- amorphous InGaZnO4, O atom (bonded to 3 In at 2.05 to 2.19 Å), defect-free, quenched sample 4: HSE06 on r2SCAN geometries (remark: such values missed their lab check; a learned potential made the glass) ¹⁷O NMR quadrupolar coupling parameter C_Q 5.38 MHz